According to r2SCAN on r2SCAN+rVV10 geometries, a surface Hf atom (bonded to 5 O and N, and to N of the adsorbate; 1.2 Å below the adsorbate-free surface's top heavy atom) beside intact adsorbed NH3 on aminated m-HfO2(001) with 3.8 bridging NH2/nm² and 3.8 bridging OH/nm² (coverage 0.95 × 10¹⁴ cm⁻²) (remark: the surface is metastable, as it has a lower form) has a ground-state Bader charge of Hf of 2.60 e and a Q_Bader of Hf (final state, incl. core-hole charge) of 2.73 e.